formula  case  theory  remark  C_Q(⁷¹Ga) [MHz]
melt-quenched amorphous InGaZnO4 (quench rate 3 K/ps)  Ga atom (bonded to 4 O at 1.83 to 1.98 Å), defect-free, quenched sample 3  HSE06 on r2SCAN geometries  such values missed their lab check; a learned potential made the glass  22.8